Computed values

r²SCAN predicts that an O atom (bonded to 3 Ga; 3.57 Å from the defect) at interstitial H (charge -1; as H on metal; nearest metals In at 1.9 Å, In at 2.1 Å, Ga at 3.1 Å, Ga at 3.1 Å and Zn at 3.4 Å) in low-density non-crystalline InGaZnO4 (mass density 5.24 g/cm³) (remark: not checked against measurements; a learned potential made the glass; usually not the lowest form at this charge; without the cell's charged background, about 0.2 eV higher per unit of positive charge; with the core hole its sign may differ) has a ΔEB(O 1s, initial state) with respect to the pristine-film O average of 0.73 eV and an initial-state ΔBE(O 1s) vs. the same atom without the defect of 0.13 eV.